Calculations on the (001) surface of rock salt LaTe (Fm-3m, no. 225) (6.4 Å thin film) with DFT-PBEsol yield an average nearest-neighbor distance ⟨d_NN⟩ of 3.187 Å, a film thickness (nucleus to nucleus) of 3.773 Å and a closest atom–atom distance of 3.187 Å.

With DFT-PBEsol, we obtain for the (100) surface of orthorhombic CoAuSi2 (Pmn2_1, no. 31) (3.5 Å thin film) an average nearest-neighbor distance ⟨d_NN⟩ of 2.224 Å, a film thickness (nucleus to nucleus) of 3.200 Å and a closest atom–atom distance of 2.139 Å.

With DFT-PBEsol, we obtain for the (0001) surface of Fe3Sn (P63/mmc) (8.5 Å film) an average nearest-neighbor distance ⟨d_NN⟩ of 2.497 Å, a film thickness (nucleus to nucleus) of 6.959 Å and a closest atom–atom distance of 2.435 Å.

Calculations on the (100) surface of Sc5GaN6 (C2/m) (20.3 Å film) with DFT-PBE yield an average nearest-neighbor distance ⟨d_NN⟩ of 2.202 Å, a film thickness (nucleus to nucleus) of 17.93 Å and a closest atom–atom distance of 2.162 Å.

With DFT-PBEsol, we obtain for the (100) surface of monoclinic TiNbGe2Si2 (C2, no. 5) (4.3 Å thin film) an average nearest-neighbor distance ⟨d_NN⟩ of 2.539 Å, a film thickness (nucleus to nucleus) of 2.546 Å and a closest atom–atom distance of 2.453 Å.

With DFT-PBE, we obtain for the (111) surface of antifluorite Li2S (16.5 Å thin film) an average nearest-neighbor distance ⟨d_NN⟩ of 2.462 Å, a film thickness (nucleus to nucleus) of 14.58 Å and a closest atom–atom distance of 2.425 Å.

With DFT-PBEsol, we obtain for the (101) surface of tetragonal TlGaTe2 (I4/mcm, no. 140) (5.3 Å thin film) an average nearest-neighbor distance ⟨d_NN⟩ of 2.790 Å, a film thickness (nucleus to nucleus) of 3.231 Å and a closest atom–atom distance of 2.637 Å.

With DFT-PBEsol, we obtain for the (100) surface of orthorhombic Ge2SiC (Pmn2_1, no. 31) (9.3 Å thin film) an average nearest-neighbor distance ⟨d_NN⟩ of 2.037 Å, a film thickness (nucleus to nucleus) of 7.739 Å and a closest atom–atom distance of 1.786 Å.

With DFT-PBE, we obtain for the (001) surface of CsAlBr4 (Pnma) (10.3 Å film) an average nearest-neighbor distance ⟨d_NN⟩ of 2.582 Å, a film thickness (nucleus to nucleus) of 9.160 Å and a closest atom–atom distance of 2.302 Å.

With DFT-PBEsol, we obtain for the (100) surface of orthorhombic TiTa (Cmmm, no. 65) (8.1 Å thin film) an average nearest-neighbor distance ⟨d_NN⟩ of 2.731 Å, a film thickness (nucleus to nucleus) of 6.276 Å and a closest atom–atom distance of 2.698 Å.

Calculations on the (11-20) surface of Co2Pd (P-3m1) (5.1 Å film) with DFT (LDA) yield an average nearest-neighbor distance ⟨d_NN⟩ of 2.354 Å, a film thickness (nucleus to nucleus) of 4.071 Å and a closest atom–atom distance of 2.272 Å.

Calculations on a sheet of rhombohedral Sb2SeTe2 (R3m, no. 160) (number of layers: 3) with PBE+D3(BJ) yield an average nearest-neighbor distance ⟨d_NN⟩ of 2.953 Å, a vertical distance between the top and bottom atoms of 26.73 Å and an average layer spacing d_avg of 9.743 Å.

Calculations on the (11-20) surface of KTiSe2 (R3m) (5.6 Å film) with DFT-PBEsol yield an average nearest-neighbor distance ⟨d_NN⟩ of 2.660 Å, a film thickness (nucleus to nucleus) of 4.930 Å and a closest atom–atom distance of 2.440 Å.

Calculations on the (110) surface of fcc Ca (Fm-3m, no. 225) (17.4 Å thin film) with DFT-PBEsol (remark: doubtful) yield an average nearest-neighbor distance ⟨d_NN⟩ of 3.814 Å and a closest atom–atom distance of 3.790 Å.

With DFT-PBEsol, we obtain for a (110) film of MgAg2La (about 10 Å thick (on the ordered crystal's own axes), with Ca for the outermost La) an average nearest-neighbor distance ⟨d_NN⟩ of 2.869 Å, a vertical distance between the top and bottom atoms of 8.382 Å and a nearest-neighbor distance between a substituted site and the rest of the film of 2.936 Å.

Calculations on the (010) surface of monoclinic Li3Zn2SbO6 (C2/m, no. 12) (13.4 Å thin film) with DFT (LDA) yield an average nearest-neighbor distance ⟨d_NN⟩ of 1.997 Å, a film thickness (nucleus to nucleus) of 11.72 Å and a closest atom–atom distance of 1.905 Å.

Calculations on the (11-20) surface of Pb2SSe (R-3m) (6.5 Å film) with DFT-PBE yield an average nearest-neighbor distance ⟨d_NN⟩ of 2.926 Å, a film thickness (nucleus to nucleus) of 4.300 Å and a closest atom–atom distance of 2.878 Å.

Calculations on the (110) surface of cristobalite-like GeSe2 (I-42d, no. 122) (6.1 Å thin film) with DFT-PBEsol yield an average nearest-neighbor distance ⟨d_NN⟩ of 2.313 Å, a film thickness (nucleus to nucleus) of 6.408 Å and a closest atom–atom distance of 2.226 Å.

Calculations on the (100) surface of monoclinic WMoSi4 (C2/m, no. 12) (15.6 Å thin film) with DFT-PBEsol yield an average nearest-neighbor distance ⟨d_NN⟩ of 2.559 Å, a film thickness (nucleus to nucleus) of 14.16 Å and a closest atom–atom distance of 2.511 Å.

With DFT-PBEsol, we obtain for the (11-20) surface of RhCo (R-3m) (7.8 Å film) an average nearest-neighbor distance ⟨d_NN⟩ of 2.458 Å, a film thickness (nucleus to nucleus) of 6.441 Å and a closest atom–atom distance of 2.380 Å.

With DFT-PBE, we obtain for the (010) surface of orthorhombic HfMoP2 (Imm2, no. 44) (6.8 Å thin film) an average nearest-neighbor distance ⟨d_NN⟩ of 2.506 Å, a film thickness (nucleus to nucleus) of 5.604 Å and a closest atom–atom distance of 2.394 Å.

With DFT (LDA), we obtain for the (110) surface of GaSb (12.8 Å thin film) an average nearest-neighbor distance ⟨d_NN⟩ of 2.609 Å, a film thickness (nucleus to nucleus) of 11.23 Å and a closest atom–atom distance of 2.593 Å.

Calculations on the (010) surface of orthorhombic FeCoB2 (Pmc2_1, no. 26) (11.7 Å thin film) with DFT-PBEsol yield an average nearest-neighbor distance ⟨d_NN⟩ of 1.925 Å, a film thickness (nucleus to nucleus) of 10.65 Å and a closest atom–atom distance of 1.709 Å.

With DFT-PBE, we obtain for the (100) surface of orthorhombic In3As2Sb (Imm2, no. 44) (4.5 Å thin film) an average nearest-neighbor distance ⟨d_NN⟩ of 2.667 Å, a film thickness (nucleus to nucleus) of 3.238 Å and a closest atom–atom distance of 2.627 Å.

With DFT-PBE, we obtain for the (010) surface of monoclinic AgCuO2 (C2/m, no. 12) (5.7 Å thin film) an average nearest-neighbor distance ⟨d_NN⟩ of 1.830 Å, a film thickness (nucleus to nucleus) of 3.718 Å and a closest atom–atom distance of 1.754 Å.

Calculations on the (101) surface of tetragonal PtS (P4_2/mmc, no. 131) (6.0 Å thin film) with DFT-r2SCAN yield an average nearest-neighbor distance ⟨d_NN⟩ of 2.277 Å, a film thickness (nucleus to nucleus) of 4.353 Å and a closest atom–atom distance of 2.262 Å.

Calculations on the (100) surface of TiNiGe (Pnma) (12.4 Å film) with DFT-PBEsol yield an average nearest-neighbor distance ⟨d_NN⟩ of 2.373 Å, a film thickness (nucleus to nucleus) of 11.47 Å and a closest atom–atom distance of 2.254 Å.

Calculations on the (111) surface of fluorite-type CoSi2 (15.4 Å thin film) with DFT-PBEsol yield an average nearest-neighbor distance ⟨d_NN⟩ of 2.294 Å, a film thickness (nucleus to nucleus) of 13.64 Å and a closest atom–atom distance of 2.273 Å.

With DFT-PBEsol, we obtain for the (11-20) surface of rhombohedral Na5Cl4Br (R-3m, no. 166) (8.0 Å thin film) an average nearest-neighbor distance ⟨d_NN⟩ of 2.722 Å, a film thickness (nucleus to nucleus) of 6.474 Å and a closest atom–atom distance of 2.688 Å.

With DFT-PBE, we obtain for the (110) surface of WReB (Fmmm) (4.0 Å film) an average nearest-neighbor distance ⟨d_NN⟩ of 2.268 Å, a film thickness (nucleus to nucleus) of 2.626 Å and a closest atom–atom distance of 2.260 Å.

Calculations on the (0001) surface of GdCl3 (P63/m) (4.1 Å film) with DFT-PBE yield an average nearest-neighbor distance ⟨d_NN⟩ of 2.738 Å, a film thickness (nucleus to nucleus) of 2.995 Å and a closest atom–atom distance of 2.738 Å.

With DFT-PBE, we obtain for the (010) surface of TiO2 (Pnma) (3.8 Å film) an average nearest-neighbor distance ⟨d_NN⟩ of 1.823 Å, a film thickness (nucleus to nucleus) of 2.352 Å and a closest atom–atom distance of 1.818 Å.